| crystal | space group | theory | remark | theoretical difference between the lowest direct gap and the fundamental band gap in mBJ [eV] |
|---|---|---|---|---|
| Ba2DyBiO6 | Fm-3m | mBJ | 4f levels left out | 0.03 |